Calculated properties

Within r²SCAN + a Boltzmann size-effect model, CaCu5-type Cu5Y ((0001)-oriented single crystal, current direction [11-20], completely diffuse boundary scattering at the surfaces) (remark: not checked against measurements; its bulk resistivity comes from a calculation that missed its lab check) is found to have a 295 K resistivity of a square nanowire, 5 nm × 5 nm cross-section of 30.8 micro-ohm cm, a 295 K resistivity of a square nanowire, 10 nm × 10 nm cross-section of 22.2 micro-ohm cm and a 295 K resistivity of a square nanowire, 20 nm × 20 nm cross-section of 17.2 micro-ohm cm. Zr2Al (I4/mcm) ((110) top surface, current in that plane and perpendicular to [001], single crystal with fully diffuse surfaces) was studied in r²SCAN + a Boltzmann size-effect model (remark: not checked against measurements; its bulk resistivity comes from a calculation that missed its lab check), where its 295 K resistivity of a square nanowire, 5 nm × 5 nm cross-section equals 75.8 micro-ohm cm, its 295 K resistivity of a square nanowire, 10 nm × 10 nm cross-section equals 63.7 micro-ohm cm and its 295 K resistivity of a square nanowire, 20 nm × 20 nm cross-section equals 57.8 micro-ohm cm. YNi2Ge2 (I4/mmm) (averaged over orientations, single crystal with fully diffuse surfaces) was studied in PBEsol + a Boltzmann size-effect model (remark: not checked against measurements; its bulk resistivity comes from a calculation that missed its lab check), where its 295 K resistivity of a square nanowire, 5 nm × 5 nm cross-section equals 48.5 micro-ohm cm, its 295 K resistivity of a square nanowire, 10 nm × 10 nm cross-section equals 36.4 micro-ohm cm, its 295 K resistivity of a square nanowire, 20 nm × 20 nm cross-section equals 30.2 micro-ohm cm and its 295 K resistivity of a square nanowire, 50 nm × 50 nm cross-section equals 26.6 micro-ohm cm. Within r²SCAN + a Boltzmann size-effect model, B2 MgRh ((110)-oriented single crystal, current direction [001], completely diffuse boundary scattering at the surfaces) (remark: not checked against measurements; its bulk resistivity comes from a calculation that missed its lab check) is found to have a 295 K resistivity of a square nanowire, 5 nm × 5 nm cross-section of 16.7 micro-ohm cm, a 295 K resistivity of a square nanowire, 10 nm × 10 nm cross-section of 10.5 micro-ohm cm and a 295 K resistivity of a square nanowire, 20 nm × 20 nm cross-section of 7.26 micro-ohm cm.